First-principles data

| Crystal | System | Method | Remark | Soft-mode frequency along a [cm-1] | Soft-mode frequency along b [cm-1] | Soft-mode frequency along c [cm-1] | Soft-mode share of the ionic permittivity along a | Soft-mode share of the ionic permittivity along b | Soft-mode share of the ionic permittivity along c |
|---|---|---|---|---|---|---|---|---|---|
| anatase-phase TiO₂ with 1 N substituted for O and 1 H inserted interstitially in a cell of 16 formula units | lowest arrangement found, stress-free, space group Pm, the ideal anatase cell's axes a ≤ b | r2SCAN+rVV10 | this method missed its lab check | 242 | 245 | 337 | 0.16 | 0.64 | 0.89 |
| CaTiO₃ perovskite | (110) film at 0% biaxial strain, space group P-1, pseudocubic axes a ≤ b | PBEsol | the same calculation in r2SCAN+rVV10 missed its lab check; r2SCAN+rVV10 missed a lab check of how strain shifts anatase's soft mode | 56 | 29 | 29 | 0.67 | 0.91 | 0.66 |
| SrTiO₃ (perovskite, 8 f.u. cell, 4 Y in place of Sr, 4 Al in place of Ti) | one quasi-random cell, stress-free, space group P1, pseudocubic axes a ≤ b ≤ c | PBEsol | the same calculation in r2SCAN+rVV10 missed its lab check; the cell is polar, so this may be a frozen ferroelectric's response; omits the quantum motion that keeps real SrTiO3 non-polar | 114 | 152 | 72 | 0.20 | 0.12 | 0.22 |
| Al-doped, O-deficient anatase TiO₂ (2 Al_Ti + 1 V_O in 8 f.u.) | lowest arrangement found, stress-free, space group P-1, the ideal anatase cell's axes a ≤ b | r2SCAN+rVV10 | this method missed its lab check; the anatase cell is partly reconstructed; a lower form of the anatase cell exists | 368 | 87 | 87 | 0.15 | 0.15 | 0.13 |
| SrSnO₃ perovskite | (110) film at +2% biaxial strain, space group Pnma, pseudocubic axes a ≤ b | PBEsol | the same calculation in r2SCAN+rVV10 missed its lab check; r2SCAN+rVV10 missed a lab check of how strain shifts anatase's soft mode | 144 | 144 | 116 | 0.10 | 0.10 | 0.13 |
| anatase TiO₂ supercell of 8 formula units with 1 Ga substituting for Ti and 1 Cl for O | lowest arrangement found, stress-free, space group P1, the ideal anatase cell's axes a ≤ b | LDA | the same calculation in r2SCAN+rVV10 missed its lab check | 306 | 309 | 414 | 0.15 | 0.33 | 0.22 |
| rutile TiO2 with 1 Zr for Ti in 8 formula units | (101) film clamped to the lattice of RuO2, space group P-1, the ideal rutile cell's axes | PBEsol | the same calculation in r2SCAN+rVV10 missed its lab check; functionals disagree on whether it's polar; for one orientation of the dopants; r2SCAN+rVV10 missed a lab check of how strain shifts anatase's soft mode; undoped rutile TiO2 comes out much too soft | 23 | 44 | 44 | 0.10 | 0.35 | 0.50 |
| RP Ba₂ZrO₄ | stress-free, space group P42/ncm, the ideal Ruddlesden-Popper cell's axes a ≤ b | LDA | the same calculation in r2SCAN+rVV10 missed its lab check; functionals give different space groups | 99 | 99 | 161 | 0.52 | 0.52 | 0.47 |
| superlattice built from repeated rutile TiO₂/HfO₂ (100) bilayers | 5 and 1 cation planes in turn, stress-free, space group P2/m, the ideal rutile cell's axes | LDA | the same calculation in r2SCAN+rVV10 missed its lab check; the rutile cell can't hold a distortion that may lower it; functionals disagree on whether it's polar; undoped rutile TiO2 comes out much too soft | 137 | 133 | 21 | 0.17 | 0.22 | 0.98 |
| perovskite NaTaO3 | (001) film at 0% biaxial strain, space group Pnma, pseudocubic axes a ≤ b | PBEsol | the same calculation in r2SCAN+rVV10 missed its lab check; r2SCAN+rVV10 missed a lab check of how strain shifts anatase's soft mode; the soft mode is very sensitive to the pseudopotentials | 101 | 82 | 82 | 0.93 | 0.58 | 0.49 |
| perovskite SrTiO₃ supercell of 4 formula units with 1 Ti replaced by Y and 1 H added interstitially | lowest arrangement found, stress-free, space group P1, pseudocubic axes a ≤ b ≤ c | LDA | the same calculation in r2SCAN+rVV10 missed its lab check; the cell is polar, so this may be a frozen ferroelectric's response; omits the quantum motion that keeps real SrTiO3 non-polar | 95 | 87 | 182 | 0.14 | 0.23 | 0.21 |
| Ge-alloyed SrTiO₃ perovskite with 1 Ge on the Ti sublattice per 8 formula units | stress-free, space group R-3, pseudocubic axes a ≤ b ≤ c | LDA | the same calculation in r2SCAN+rVV10 missed its lab check; functionals disagree on whether it's polar; its symmetry isn't settled; omits the quantum motion that keeps real SrTiO3 non-polar | 79 | 79 | 79 | 0.38 | 0.38 | 0.38 |
| r-TiO₂ (rutile phase) | (101) film clamped to the lattice of WO2, space group P1, the ideal rutile cell's axes | r2SCAN+rVV10 | this method missed its lab check; r2SCAN+rVV10 missed a lab check of how strain shifts anatase's soft mode; undoped rutile TiO2 comes out much too soft | 113 | 104 | 113 | 0.64 | 0.15 | 0.15 |
| superlattice built from repeated rutile TiO₂/ZrO₂ (001) bilayers | 7 and 1 cation planes in turn, stress-free, space group Pmna, the ideal rutile cell's axes a ≤ b | r2SCAN+rVV10 | this method missed its lab check; undoped rutile TiO2 comes out much too soft | 51 | 51 | 74 | 0.25 | 0.25 | 0.64 |
| SrTiO₃ perovskite with 1 Sr on Ti sites and 1 oxygen vacancy per 8 f.u. | lowest arrangement found, stress-free, space group P1, pseudocubic axes a ≤ b ≤ c | PBEsol | the same calculation in r2SCAN+rVV10 missed its lab check; the cell is polar, so this may be a frozen ferroelectric's response; omits the quantum motion that keeps real SrTiO3 non-polar | 239 | 196 | 168 | 0.12 | 0.15 | 0.18 |
| rutile TiO2 with 1 Al for Ti and 1 F for O in 8 formula units | lowest arrangement found, (110) film at 0% biaxial strain, space group Cm, the ideal rutile cell's axes a ≤ b | PBEsol | the same calculation in r2SCAN+rVV10 missed its lab check; the cell is polar, so this may be a frozen ferroelectric's response; r2SCAN+rVV10 missed a lab check of how strain shifts anatase's soft mode; undoped rutile TiO2 comes out much too soft | 91 | 91 | 91 | 0.12 | 0.12 | 0.12 |